First-principles data

NiPtFe2 (space group P3m1), using the Ru2PtNi cell parameters by DFT (PBEsol) => mean distance to the closest neighbouring atom 2.558 Å, mean distance d_avg of the 12 nearest atoms from the Fe site 2.642 Å
TiSO5 (space group Pnma), +4.5% shear strain between [100] and [001] by DFT (PBE) => mean distance to the closest neighbouring atom 1.572 Å, d_min(Ti–first shell) 1.794 Å, distance from titanium to the furthest atom in its first coordination sphere 2.199 Å
Ga3AgSm (space group I-4m2), using the SmCuGa3 cell parameters by DFT (PBE) => mean distance to the closest neighbouring atom 2.638 Å, mean distance d_avg of the 4 nearest atoms from the Ag site 2.578 Å
FeGaO2I2, sheet by DFT (PBEsol) => mean distance to the closest neighbouring atom 2.199 Å, separation of the outermost nuclei along the surface normal 5.763 Å, unit cell dimension a 3.599 Å, cell parameter along the b axis 3.725 Å, mean distance d_avg of the 2 nearest atoms from the I site 2.711 Å
Al2BiLuO6 (space group Fm-3m), using the LuYAl2O6 cell parameters by DFT (PBEsol) => mean distance to the closest neighbouring atom 1.980 Å, mean distance d_avg of the 12 nearest atoms from the Bi site 2.586 Å
SnHfCa2O6 (space group Fm-3m), using the Sr2HfSnO6 cell parameters by DFT (PBEsol) => mean distance to the closest neighbouring atom 2.207 Å, mean distance d_avg of the 12 nearest atoms from the Ca site 2.883 Å
ScBN2 (space group P3m1), on the lattice of AlBN2 by DFT (r2SCAN) => mean distance to the closest neighbouring atom 1.644 Å, mean distance d_avg of the 4 nearest atoms from the Sc site 1.877 Å
indium(III) oxide (space group R-3), +1.8% shear deformation between [0001] and [11-20] by DFT (r2SCAN) => mean distance to the closest neighbouring atom 2.121 Å, d_min(O–first shell) 2.107 Å, distance from oxygen to the furthest atom in its first coordination sphere 2.354 Å